DFT results

We ran r2SCAN+rVV10 on a free-standing (001) slab of tetragonal (P42/nmc) Hf0.5Zr0.5O2 with 4 cation layers (indexed on a 3.6 × 3.6 × 5.2 Å cell, Hf and Zr in alternate planes, bare) (remark: not checked against measurements; it may have no barrier to the lower form; only metastable) and found that its surface stress σs parallel to the 5.06 Å side of the cell (+ tensile, − compressive) is 1.99 N/m, its surface stress perpendicular to the 5.06 Å cell edge (tensile positive) is 2.05 N/m and its absolute shear surface stress along the 5.06 Å lattice vector is 6.01 N/m.